Simulation summary

monoclinic InGaO3 [C2/m] (-0.8% biaxial strain in the (001) plane) was studied in PBEsol, where its effective mass of electrons equals 0.21 mₑ.
Within PBE+D3, In3AlN4 [Pm] (+1.5% biaxial strain in the (100) plane, other dimensions held) is found to have an effective mass of electrons of 0.07 mₑ.
Within SCAN, Hf2ZrTiO8 [P2] is found to have an effective mass of electrons of 0.98 mₑ.
Within PBE, Al4SnCdO8 [No. 216] is found to have an effective mass of electrons of 1.02 mₑ.
Within PBEsol, Ti2Si3C5 [No. 160] is found to have an effective mass of electrons of 0.70 mₑ.
AlScY2N4 [No. 25] was studied in LDA, where its effective mass of electrons equals 0.40 mₑ.
CdScS2Cl [P2/m] was studied in LDA, where its effective mass of electrons equals 0.26 mₑ.
A sheet of ZrHfSeS3O2 (biaxially strained in plane by -2%) was studied in PBEsol, where its effective mass of electrons equals 0.79 mₑ.
orthorhombic cesium calcium iodide [No. 62] was studied in PBEsol, where its effective mass of electrons equals 0.71 mₑ.
Within PBE+D3(BJ), ordered GaSe0.5S0.5 [No. 186] (uniaxially strained by -1% along [1-100]) (remark: doubtful) is found to have an effective mass of electrons of 0.42 mₑ.
TiZrN2O [No. 9] (under biaxial strain of -3% in the (001) plane) was studied in LDA, where its effective mass of electrons equals 1.08 mₑ.
Within PBE, Hf2SrPbO6 [No. 25] (remark: doubtful) is found to have an effective mass of electrons of 1.06 mₑ.
Within RPBE, ZrO2 (zirconium dioxide) [No. 137] is found to have an effective mass of electrons of 0.84 mₑ.
ScAlO3 (scandium aluminate) [No. 12] (under biaxial strain of -2.25% in the (001) plane) was studied in PBEsol (remark: doubtful), where its effective mass of electrons equals 1.30 mₑ.
Within PBE, Zn3HgS3Se [No. 156] is found to have an effective mass of electrons of 0.10 mₑ.
A sheet of GeSnI4 (-0.75% biaxial strain in its plane) was studied in PBE+D3(BJ), where its effective mass of electrons equals 0.26 mₑ.